Computed values

r²SCAN+rVV10 predicts that the reaction Ge2H6(g) → Ge2H5* + H* (dissociative adsorption) at two neighbouring top atoms (bare Si and bare Si) on otherwise H-saturated Si(111) (1.15 nm² surface cell) has a Ge-Si distance at the transition state (a bond that the reaction forms) of 3.57 Å, a H-Si distance at the transition state (a bond that the reaction forms) of 1.70 Å, a Ge-H distance at the transition state (a bond that the reaction breaks) of 1.72 Å and a lower bound on the transition state's imaginary frequency of 42 cm-1.
r²SCAN+rVV10 predicts that the reaction Ge2H6(g) + H* → GeH3* + GeH4(g) (exchange with a surface group; the two bonds swap partners) at a surface Si atom on H-covered Si(001)-2×1, with one P atom just under the site (2.36 nm² cell) (remark: its electronic state is in doubt) has a Ge-Si distance at the transition state (a bond that the reaction forms) of 3.78 Å, a Ge-H distance at the transition state (a bond that the reaction forms) of 1.67 Å, a Ge-Ge distance at the transition state (a bond that the reaction breaks) of 2.81 Å, a Si-H distance at the transition state (a bond that the reaction breaks) of 2.08 Å and a lower bound on the transition state's imaginary frequency of 326 cm-1.